DFT results

Q: What does WC give for Sr$_2$MgSe$_3$ (space group P$\bar{3}$m1, #164)?
A: The theoretical band gap E$_g$ is 2.11 eV.